formula; space group; method; volume [Å³ per atom]
NpPtGa5; P4/mmm, No. 123; DFT-r2SCAN; 18.4
KMnNpTe3; P21/m; r2SCAN+rVV10; 35.3
Rb2Hg2PtBr8; C2/m, No. 12; r2SCAN+rVV10; 31.2
CsCl-type RuSi; Pm-3m; DFT-r2SCAN; 12.4
Sr5Ga; P4/mmm, No. 123; DFT-r2SCAN; 46.2
Tl2WBr8; C2/m, No. 12; r2SCAN+rVV10; 34.8
BaMgGe2; Pnma, No. 62; DFT-r2SCAN; 25.9
La3PdAg2; Cmmm, No. 65; DFT-r2SCAN; 26.6